Simulation summary

Within HSE06, Ba₂MnO₂SSeZn (space group P3m1) (keeping the Sr₂MnZnO₂SeS lattice) is found to have a maximum site-projected spin moment of 4.422 Bohr magnetons. Ga₂S₂SeTeZn (space group P1) (uniaxial strain ε = +1.6% along [001]) was studied in HSE06, where its lattice constant a equals 5.558 Å, its lattice parameter b equals 5.579 Å, its c-axis lattice parameter equals 6.696 Å, its density equals 4.590 g/cm^3, its average nearest-neighbor distance equals 2.378 Å and its longest Ga bond length in the first coordination shell equals 2.602 Å.